Calculated properties

Within a mean-field microkinetic model on r²SCAN+rVV10//rev-vdW-DF2 (worse than guessing on published processes), thermal ALD of TiSi2 on Si-terminated C49-TiSi2(021) (axes a < c < b) from Ti(N(CH3)2)3Cp, then SiH3N(CH3)2 (doses: 10 Pa for 2 s then 100 Pa for 10 s, with 5 s purges) (remark: this model missed its lab check; the model has no sink for the precursor's carbon, so any that stays limits growth; no growth of TiSi2, with solid SiC favoured; that may be false, as this functional puts deposition too far uphill) is found to have a net Si GPC at 400 °C of 0.00 atoms/nm² and a net Ti GPC at 400 °C of 0.00 atoms/nm².